zircon-type HfSiO4, complex formed by a vacancy on the oxygen sublattice and silicon on the hafnium site, charge -1, spin 1/2, about C1 symmetry, nucleus: O with 1 Si at 1.60 Å and 1 Hf at 2.06 Å, 2.42 Å from the atom with the most spin
functional: r2SCAN on HSE06 geometries
CQ(¹⁷O): -3.13 MHz
atomic spin population (Voronoi partitioning): 0.037 electrons